At the HSE12 level, PdRu7Si4 (space group I-42m, no. 121) shows a DOS near EF (about ±0.4 eV) of 0.695 states/eV per atom.

According to HSE12, HfAgZn2 (space group F-43m, no. 216) has a computed band gap of 0.0 eV.

At the PBEsol level, Li2GeSe2Te (space group Imm2) (remark: without LO-TO splitting) shows a highest Γ-point phonon frequency of 368 cm^-1.

According to r²SCAN, Rb2K3AgO2Te (space group Pmm2, no. 25) has a ρ of 3.243 g cm⁻³, a mean nearest-neighbour distance of 2.596 Å, an a-axis length of 5.374 Å, a b lattice parameter of 5.523 Å, a c lattice constant of 9.588 Å and a mean bond length at the Rb site for 2-fold coordination of 2.781 Å.